According to rev-vdW-DF2, SiI3 adsorbed on Si-terminated Mo5Si3(110) (remark: some starts fell apart, so it may be short-lived) has a shortest bond from adsorbate Si to surface Si of 2.51 Å.

According to rev-vdW-DF2, SiClI on the Ni/Si-terminated NiSi(010) surface (b < a < c setting) has a shortest bond from adsorbate Si to surface Si of 2.33 Å, a shortest adsorbate-to-substrate I–Ni bond distance of 2.67 Å, a r(Cl–Si) within the adsorbate of 2.08 Å and a r(Si–I) within the adsorbate of 2.57 Å.

According to rev-vdW-DF2, SiH$_3$SiH$_2$ on CO-precovered (9.7 nm⁻²) Si-terminated tetragonal MoSi$_2$(112) (1.24 nm² surface supercell) (remark: the surface itself rearranges; the layer rearranges into a lower form than its reference; an adsorbed state may be short-lived; the layer has a lower arrangement that the search missed; may include a further rebuilding of the surface) has a shortest bond from adsorbate Si to surface Si of 2.38 Å, a longest Si–H bond in the adsorbed species of 1.50 Å and a Si–Si bond distance in the adsorbate of 2.35 Å.